First-principles data

Pt7Mn (Cmmm) ((001) in-plane biaxial strain of +0.75%) was studied in mBEEF, where its DOS near EF (about ±0.2 eV) equals 1.023 states/eV per atom, its spin polarization near the Fermi level equals 12.52 % and its highest spin moment of any atom equals 4.100 μ_B.

Within LDA, Ag2CaGe2 (I4/mmm) ((001) in-plane biaxial strain of +4.5%) is found to have a DOS near EF (about ±0.2 eV) of 0.314 states/eV per atom.

Within r²SCAN, Pd6YSb (P4/mmm) is found to have a DOS near EF (about ±0.2 eV) of 0.422 states/eV per atom.

Within HSE06, MnEr2BaO5 (Immm) is found to have a DOS near EF (about ±0.2 eV) of 0.121 states/eV per atom, a spin polarization near the Fermi level of 35.64 % and a highest spin moment of any atom of 3.742 μ_B.

Fe2YSrO5 (P4/mmm) was studied in HSE12s, where its DOS near EF (about ±0.2 eV) equals 0.051 states/eV per atom, its spin polarization near the Fermi level equals -100 % and its highest spin moment of any atom equals 4.038 μ_B.

Within MS-PBEl, Ir2Ta3Zr3 (Pmm2) is found to have a DOS near EF (about ±0.2 eV) of 0.754 states/eV per atom.

Within LDA, 2H-NbSe2 (P63/mmc) (+4.5% uniaxial strain along [1-100], other dimensions held) is found to have a DOS near EF (about ±0.2 eV) of 1.007 states/eV per atom.

CdAuLaCa (F-43m) (same cell size and shape as CaLaAuZn) was studied in HSEsol, where its DOS near EF (about ±0.2 eV) equals 0.534 states/eV per atom and its Fermi-surface average of vF equals 4.980 10⁵ m/s.

ZnSe2 (Fm-3m) was studied in HSE06, where its DOS near EF (about ±0.2 eV) equals 0.484 states/eV per atom and its Fermi-surface average of vF equals 10.41 10⁵ m/s.

Cu3MoTe4 (P-43m) was studied in HSE06 (remark: doubtful: a missing or small moment may come from starting with too little spin, or none), where its DOS near EF (about ±0.2 eV) equals 0.364 states/eV per atom.

ReSnS4 (C2/m) (external pressure of 6 GPa) was studied in r2SCAN-L, where its DOS near EF (about ±0.2 eV) equals 0.577 states/eV per atom and its highest spin moment of any atom equals 0.000 μ_B.

Within LDA, Ni3FeS4 (P-43m) (+3% biaxial strain in (001), no Poisson relaxation) is found to have a DOS near EF (about ±0.2 eV) of 0.605 states/eV per atom, a spin polarization near the Fermi level of 40.46 % and a highest spin moment of any atom of 0.824 μ_B.

Ga2CdAu2La (P-3m1) (+3% uniaxial strain parallel to [0001]) was studied in mBEEF, where its DOS near EF (about ±0.2 eV) equals 0.475 states/eV per atom.

ordered LaCuAl0.5In0.5Ga2 (Pmm2) ((100) in-plane biaxial strain of +1.5%) was studied in r2SCAN+D4, where its DOS near EF (about ±0.2 eV) equals 0.271 states/eV per atom.

CaAu5Si2 (Immm) (-1% uniaxial strain along [010]) was studied in HSE06, where its DOS near EF (about ±0.2 eV) equals 0.254 states/eV per atom.

MoNb3N3 (Immm) was studied in LDA, where its DOS near EF (about ±0.2 eV) equals 0.323 states/eV per atom.